Simulation summary

At the DFT-r2SCAN level, La2Pt2Al (C2/c) (remark: metallic, and in good metals electrons carry most of the heat) shows a K/μ of 3.05, a longitudinal sound velocity v_L of 3.72 km/s, a v_t of 1.78 km/s, a Debye velocity of 2.00 km/s, a Debye temp. of 209 K and a glass limit of κ_lat of 0.50 W/m-K. According to DFT-r2SCAN, cubic Na₄Al₃Si₃O₁₂(BH₄) (P4̄3n, no. 218) has a K/μ of 1.80, a longitudinal sound velocity v_L of 6.63 km/s, a v_t of 3.75 km/s, a Debye velocity of 4.17 km/s, a Debye temp. of 530 K and a glass limit of κ_lat of 1.4 W/m-K. At the r²SCAN+rVV10 level, triclinic C₁₂H₁₁NO₂S (P1̄, no. 2) shows a K/μ of 2.32, a longitudinal sound velocity v_L of 3.45 km/s, a v_t of 1.81 km/s, a Debye velocity of 2.02 km/s, a Debye temp. of 277 K and a glass limit of κ_lat of 0.83 W/m-K. According to DFT-r2SCAN, orthorhombic La₂RhCu₃ (Pmm2, no. 25) (remark: metallic, and in good metals electrons carry most of the heat) has a K/μ of 5.67, a longitudinal sound velocity v_L of 3.62 km/s, a v_t of 1.37 km/s, a Debye velocity of 1.55 km/s, a Debye temp. of 168 K and a glass limit of κ_lat of 0.47 W/m-K. At the DFT-r2SCAN level, rhombohedral Ca₃SeO₆ (R3̄, no. 148) shows a K/μ of 2.26, a longitudinal sound velocity v_L of 7.06 km/s, a v_t of 3.72 km/s, a Debye velocity of 4.16 km/s, a Debye temp. of 526 K and a glass limit of κ_lat of 1.5 W/m-K. According to DFT-r2SCAN, monoclinic Mg₁₇Al₁₁Ge (Cm, no. 8) (remark: metallic, and in good metals electrons carry most of the heat) has a K/μ of 2.02, a longitudinal sound velocity v_L of 6.28 km/s, a v_t of 3.43 km/s, a Debye velocity of 3.83 km/s, a Debye temp. of 422 K and a glass limit of κ_lat of 1.0 W/m-K. At the DFT-r2SCAN level, Ba6PdAg (R-3) (remark: metallic, and in good metals electrons carry most of the heat) shows a K/μ of 1.97, a longitudinal sound velocity v_L of 2.25 km/s, a v_t of 1.24 km/s, a Debye velocity of 1.38 km/s, a Debye temp. of 109 K and a glass limit of κ_lat of 0.18 W/m-K. At the DFT-r2SCAN level, MgCuAgAl (F-43m) (remark: metallic, and in good metals electrons carry most of the heat) shows a K/μ of 2.30, a longitudinal sound velocity v_L of 5.08 km/s, a v_t of 2.66 km/s, a Debye velocity of 2.98 km/s, a Debye temp. of 356 K and a glass limit of κ_lat of 0.94 W/m-K. At the r²SCAN+rVV10 level, Tm6CoBi2 (P-62m) (remark: metallic, and in good metals electrons carry most of the heat) shows a K/μ of 1.86, a longitudinal sound velocity v_L of 3.28 km/s, a v_t of 1.84 km/s, a Debye velocity of 2.05 km/s, a Debye temp. of 206 K and a glass limit of κ_lat of 0.44 W/m-K. According to r²SCAN+U, monoclinic V₃O₅F (Pc, no. 7) has a K/μ of 2.07, a longitudinal sound velocity v_L of 8.66 km/s, a v_t of 4.70 km/s, a Debye velocity of 5.24 km/s, a Debye temp. of 719 K and a glass limit of κ_lat of 2.1 W/m-K. At the r²SCAN+rVV10 level, ZrHTeI (R3m) shows a K/μ of 1.58, a longitudinal sound velocity v_L of 3.30 km/s, a v_t of 1.93 km/s, a Debye velocity of 2.14 km/s, a Debye temp. of 224 K and a glass limit of κ_lat of 0.49 W/m-K. At the DFT-r2SCAN level, monoclinic Sr₆Pt₂N (P2₁/c, no. 14) (remark: metallic, and in good metals electrons carry most of the heat) shows a K/μ of 2.07, a longitudinal sound velocity v_L of 3.11 km/s, a v_t of 1.69 km/s, a Debye velocity of 1.88 km/s, a Debye temp. of 178 K and a glass limit of κ_lat of 0.36 W/m-K.